DFT results

At the HSE06-D3(BJ)//r2SCAN+rVV10 with a ωB97M-V cluster correction level, the etch step (*N)2(*NH)SiCl + HCl(g) → (*N)(*NH)SiCl2 + *NH (HCl breaking the Si-N back bond (to *N)) on (0001)-oriented β-Si<sub>3</sub>N<sub>4</sub> covered by NH<sub>2</sub> and NH species at respective areal densities of 6.0 and 6.0 per nm² (1.50 nm² cell) (remark: r2SCAN+rVV10 missed its lab check on barriers; a higher saddle may lie on the way; a proton is already shared or passed in the adsorbed state; the saddle covers only part of the step) shows an intrinsic activation barrier (referenced to the adsorbed reactants) of 3.14 eV.
According to r2SCAN+rVV10, the reaction Ge2H6(g) → GeH3* + GeH3* (dissociative adsorption) at the two atoms of one dimer (bare Si and bare Si) on otherwise H-covered Si0.25Ge0.75(001)-2×1, strained to the lattice of Si (−3.0%) (2.36 nm² cell) (remark: this method missed its lab check on barriers; a lower path may exist; one random arrangement of the alloy) has a transition-state energy relative to the adsorbed state of 0.62 eV, an E<sub>TS</sub> − E(separated reactants) of 0.08 eV, an activation energy of the reverse reaction of 2.71 eV and an overall energy barrier (largest rise from any state to a later one) of 0.62 eV.